Computed values

Crystal  Case  Theory  Remark  Result
gaseous Fe(CO)4(N2)  name: tetracarbonyl(dinitrogen)iron  r²SCAN-D4//ωB97X-D3(BJ)  not checked against measurements  anion vertical detachment energy (anion consists of loosely bound fragments) 3.12 eV
gaseous AlCl2(iPr-amd)  name: dichloro(N,N'-diisopropylacetamidinato)aluminium  PBE0-D3(BJ)//ωB97X-D3(BJ)  not checked against measurements; the ion is at best metastable  E(neutral) − E(anion) at the anion's equilibrium geometry 1.21 eV
gaseous Ir(CO)(PMe3)  name: carbonyl(trimethylphosphine)iridium  ωB97M-V//ωB97X-D3(BJ)  not checked against measurements; unsure, as CCSD(T) disagrees  E(neutral) − E(anion) at the anion's equilibrium geometry 1.43 eV
gaseous PdCpH  name: (cyclopentadienyl)hydridopalladium  PBE0-D3(BJ)//ωB97X-D3(BJ)  not checked against measurements; lacks the spin-orbit correction  E(neutral) − E(anion) at the anion's equilibrium geometry 2.10 eV